We ran DFT-r2SCAN on BaZrNbSe$_{5}$ [P$\bar{1}$, triclinic] and found that its density is 5.11 g/cm³, its energy above competing phases is 40 meV/atom, its cohesive energy is 4.90 eV/atom and its states at Fermi level is 0.17 per eV per atom.
We ran r²SCAN+rVV10 on WAl$_{2}$As$_{4}$ [Pmn2$_{1}$, orthorhombic] and found that its density is 5.99 g/cm³, its energy above competing phases is 97 meV/atom and its cohesive energy is 4.31 eV/atom.
We ran r²SCAN+rVV10 on Al$_{2}$Te$_{2}$S [P2$_{1}$/c, monoclinic] and found that its density is 3.68 g/cm³, its energy above competing phases is 41 meV/atom and its cohesive energy is 3.85 eV/atom.
We ran r²SCAN+rVV10 on Cu4OI2 [I-42m] and found that its density is 6.06 g/cm³, its energy above competing phases is 44 meV/atom and its cohesive energy is 3.48 eV/atom.